SG4 gives cadmium incorporated on the silicon sublattice in L12 Ni$_{3}$Si (1/8 substitution) a substitution energy of 3.10 eV.

HSE06 hybrid DFT gives a (100)-oriented In$_{2}$GaAsSb$_{2}$ surface [I$\bar{4}$m2, No. 119] (11.0 Å thick) a computed lowest direct band-gap energy E$_{dir}$ of 1.017 eV.

r2SCAN meta-GGA gives a neutral magnesium-on-copper antisite defect in Ca$_{2}$Mg$_{2}$CuP$_{3}$ (calcium magnesium copper phosphide) [P6$_{3}$/mmc, No. 194] (simulation box of 48 atoms) (remark: doubtful) a computed largest energy gap near the Fermi level of 0.609 eV.

r2SCAN+rVV10 gives the (001) surface of Pt4Ag [C2/m] (17.9 Å film) a work function of 5.84 eV.

vdW-DF-cx predicts that silicon incorporated on the gallium sublattice (site 4 of 9) in Ir-Ga compound Ir$_{2}$Ga$_{9}$ [Pc, No. 7] (1/36 substitution) has a DOS near E$_{F}$ (about ±0.4 eV) of 0.229 states/eV per atom.

HSE12s predicts that the (001) facet of MgRuO$_{4}$ (magnesium ruthenium oxide) [P2$_{1}$/c, No. 14] (5.0 Å thick) has a computed band gap of 1.63 eV.

GAM gives CsRbGeCl3Br [Amm2] a volume of 36.0 Å³/atom.

HSE06 hybrid DFT predicts that the (100) facet of SrPdP (strontium palladium phosphide) [I4$_{1}$md, No. 109] (8.4 Å thick) has a DOS near E$_{F}$ (about ±0.2 eV) of 0.509 states/eV per atom.

r2SCAN meta-GGA gives the Ti-Co-Sn compound TiCo$_{6}$Sn$_{6}$ [P6/mmm, No. 191] (remark: doubtful) a formation enthalpy of 0.04 eV/atom.

HSE06 hybrid DFT gives SrGaAlS$_{4}$ (strontium gallium aluminum sulfide) [P4/nbm, No. 125] an a of 7.491 Å, a unit cell dimension c of 5.957 Å, a density of 3.105 g/cm^3, a mean NN distance of 2.388 Å and a minimum interatomic distance of 2.251 Å.

HSE06 hybrid DFT predicts that YScN2 [P-3m1] has a computed largest energy gap near the Fermi level of 0.901 eV and a computed energy of the lowest unoccupied state relative to the highest occupied state of 0.901 eV.

r2SCAN meta-GGA gives palladium incorporated on the copper sublattice in Pt-Cu-Zn compound Pt$_{2}$CuZn [P4/mmm, No. 123] (1/8 substitution) a substitution energy of 0.52 eV.

r2SCAN meta-GGA predicts that Sr$_{3}$PtAl$_{2}$InSn$_{2}$ [Amm2, No. 38] has an avg. distance from Al to its 6 NNs of 2.905 Å.

DFT (PBEsol) gives a neutral copper interstitial defect in Ca$_{2}$PdH$_{4}$ (calcium palladium hydride) [I4/mmm, No. 139] (35-site supercell, all Δμ = 0 relative to the elemental phases) a defect formation energy of 1.09 eV.

r2SCAN meta-GGA predicts that a neutral potassium vacancy defect in K$_{2}$B$_{2}$S$_{7}$ [P$\bar{1}$, No. 2] (simulation box of 44 atoms) has a computed largest energy gap near the Fermi level of 2.734 eV and a computed energy of the lowest unoccupied state relative to the highest occupied state of 0.000 eV.

r2SCAN-L gives BiRu$_{2}$AlO$_{6}$ (bismuth ruthenium aluminum oxide) [R3, No. 146] a DOS near E$_{F}$ (about ±0.4 eV) of 0.446 states/eV per atom, a spin polarization around the Fermi energy of -70.56 % and a maximum local spin moment of 0.893 Bohr magnetons.

WC gives the (001) facet of Pt-Pd compound Pt$_{2}$Pd$_{5}$ [C2/m, No. 12] (18.2 Å thick) (remark: doubtful: it includes the strain energy of another functional's geometry) a surface energy σ of 2.14 J m⁻².

HSE06 hybrid DFT predicts that a neutral zinc-on-scandium antisite defect in ScZn$_{2}$Ge (scandium zinc germanide) [P4/mmm, No. 123] (32-site supercell, all Δμ = 0 relative to the elemental phases) (remark: doubtful: it includes the strain energy of another functional's geometry) has a defect formation energy of 3.13 eV.

GAM predicts that a (11$\bar{2}$0)-oriented LaZnAsN surface [P6$_{3}$mc, No. 186] (6.0 Å thick) has a work function of 3.98 eV.

BEEF-vdW gives the Ba-Ag-In-Sn compound Ba$_{2}$AgIn$_{3}$Sn$_{4}$ [P$\bar{4}$m2, No. 115] a DOS near E$_{F}$ (about ±0.4 eV) of 0.391 states/eV per atom.

SCAN predicts that PbAt$_{2}$ [P6$_{3}$mc, No. 186] has a direction-averaged hole mass m$_{h}$ (harmonic mean) of 0.517 m_0.

DFT (PBEsol) gives the (101) facet of Mo-Fe-Pt compound MoFe$_{2}$Pt$_{3}$ [P4/mmm, No. 123] (10.5 Å thick) a surface energy σ of 2.62 J m⁻².

DFT (PBEsol) gives the (110) facet of Ca-Rh-Pd compound Ca$_{5}$RhPd$_{4}$ [P4/mmm, No. 123] (5.0 Å thick) a work function of 2.72 eV.

HSE06 hybrid DFT predicts that a film with its surfaces parallel to the (101) planes of Ti$_{5}$Sb$_{3}$ (titanium antimonide) (thickness of about 7 Å, with substitution of the outermost Ti by Zr) has a DOS near E$_{F}$ (about ±0.2 eV) of 0.493 states/eV per atom.